DFT results

r2SCAN+rVV10 gives a C atom (bonded to 2 H and 2 C) of intact adsorbed Si(nPr)(OMe)3 on Ru(0001), with a quarter layer of O in hcp hollows (2×2) (coverage 0.57 per nm²) a C–H bond length of 1.10 Å, a shortest C-C bond distance of 1.52 Å, a longest C–C bond length of 1.54 Å and a Δz above the uppermost heavy atom of the adsorbate-free surface of 2.4 Å.